| Crystal | Case | Theory | Result |
|---|---|---|---|
| the gas-phase abstraction RuCl2(CO)3 + CH3 → RuCl(CO)3 + CH3Cl | - | ωB97X-D3(BJ) | reacting Ru-Cl bond length in reactant 1 2.31 Å; MBO(Ru–Cl) for the reacting bond in the first reactant 0.95; net charge on the Ru atom in reactant 1 by Hirshfeld partitioning 0.39 e |
| gas-phase pre-insertion complex of RuCl2(CO)3 and SiCl2 leading to Ru(SiCl3)Cl(CO)3 | spin multiplicity 1 | ωB97X-D3(BJ) | scissile Ru–Cl bond distance 2.43 Å; MBO(Ru–Cl) for the bond broken during the reaction 0.59; Ru-Si bond distance (bond that forms during the reaction) 3.32 Å; Mayer bond index of the Ru-Si bond that the reaction creates 0.00; Si-Cl bond distance (bond that forms during the reaction) 2.34 Å; Mayer bond index of the Si-Cl bond that the reaction creates 0.64 |